Simulation summary

We ran r²SCAN on orthorhombic Bi₂La₃Ca [No. 71] and found that its largest atomic moment is 0.16 μB, its magnetisation is 0.06 T, its size of the spin polarisation at Fermi level is 9 % and its lead of parallel spins over the best other order is 2 meV per magnetic atom. We ran HSE on monoclinic InAgF₄ [No. 14] and found that its theoretical band gap is 2.66 eV. We ran r2SCAN+U on Ba3VO3(BO3) [P-1] and found that its energy of formation is -2.93 eV per atom. We ran r²SCAN on tetragonal ZnBeBaAs₂ [No. 129] and found that its energy of formation is -0.78 eV per atom.